DFT results

Compound  Case  Method  Remark  aa component of the electronic dielectric tensor  ε$_{∞}$ along b  Optical permittivity ε$_{∞}$ along c
perovskite (SrTiO$_{3}$)_4 containing 1 substitutional Ba at Sr positions  (001) film at +3% biaxial strain, space group Pmm2, pseudocubic axes a ≤ b  r²SCAN+rVV10  not checked against measurements; for one orientation of the dopants; its symmetry isn't settled; from finite fields, so perhaps 2-3% low  4.93  4.93  5.34
Mg-doped rutile TiO$_{2}$ with 1 Mg replacing Ti and 1 O vacancy per 8 formula units  most energetically favorable configuration examined, (101) film epitaxially constrained to the MoO$_{2}$ lattice, symmetry P1, ideal rutile parent-cell axes  PBEsol on r²SCAN+rVV10 geometries  this method missed its lab check; for one orientation of the dopants  5.59  5.70  6.66